Calculated properties

At the DD-r2SCAN + one-dimensional multiphonon theory with HSE06 coupling level, substitutional bromine on the oxygen site (Br_{O}) in monoclinic HfO2 (P21/c) (oxygen site having 3 hafnium neighbours, mean distance 2.08 Å, excess of spin-up over spin-down worth 1 μB at charge +4 and 0 μB at charge +3) (remark: it has rearranged away from the named sites; one charge is never the lowest (negative U); the host also self-traps holes; the repulsion is overstated; such values missed their lab check badly, and real capture can be far faster) shows a direct multiphonon hole capture cross-section at 300 K, charge state +3 of 1.8e-23 cm².
At the HISS + one-dimensional multiphonon theory with HSE06 coupling level, substitutional yttrium on the silicon site (Y_{Si}) in β-Si3N4 (spin-polarized, total moment 1 μB at charge state -2 and 0 μB at charge state -3, not the lowest-energy structure but a metastable one at charge state -2) (remark: one charge is never the lowest (negative U); the repulsion is overstated; such values missed their lab check badly, and real capture can be far faster) shows a direct multiphonon electron capture cross-section at 300 K, charge state -2 of 6.6e-22 cm².
According to HISS + one-dimensional multiphonon theory with HSE06 coupling, interstitial C in 4H-SiC (P63mc) (net spin 0 μB at charge +2 and 1 μB at charge +1) (remark: such values missed their lab check badly, and real capture can be far faster) has a direct multiphonon hole capture cross-section at 300 K, charge state +1 of 3.1e-19 cm².
According to HSE06 + one-dimensional multiphonon theory, interstitial oxygen (O_{i}) in alpha-quartz SiO2 (spin-polarized, total moment 1 μB at charge state -1 and 0 μB at charge state -2, not the lowest-energy structure but a metastable one at charge state -1) (remark: from an extrapolated curve; other routes probably dominate; such values missed their lab check badly, and real capture can be far faster) has a direct multiphonon hole capture cross-section at 300 K, charge state -2 of 5e-23 cm², a direct multiphonon hole capture cross-section at 150 K, charge state -2 of 7.4e-24 cm², a direct multiphonon hole capture cross-section at 450 K, charge state -2 of 4.8e-22 cm², a Cp (300 K, direct multiphonon capture, defect charge q = -2 before capture) of 2.8e-16 cm³/s and an Ea(σp) near 300 K, q = -2 before capture of 0.12 eV.
At the DD-r2SCAN + one-dimensional multiphonon theory with HSE06 coupling level, the hydrogen interstitial (H_{i}) in wurtzite GaN (P63mc) (total spin moment of 1 μB in the 0 charge state and 0 μB in the -1 charge state) (remark: one charge is never the lowest (negative U); such values missed their lab check badly, and real capture can be far faster) shows a direct multiphonon electron capture cross-section at 300 K, charge state 0 of 3.8e-14 cm².
At the DD-r2SCAN + one-dimensional multiphonon theory with HSE06 coupling level, a complex of the hydrogen interstitial and interstitial oxygen (H_{i}–O_{i}) in InGaZnO4 (P2/m) (ordered-cation model, N↑ − N↓ equivalent to 1 μB at q = 0 and 0 μB at q = -1) (remark: one charge is never the lowest (negative U); the carrier changes its orbital on the way; such values missed their lab check badly, and real capture can be far faster) shows a direct multiphonon electron capture cross-section at 300 K, charge state 0 of 1.4e-15 cm².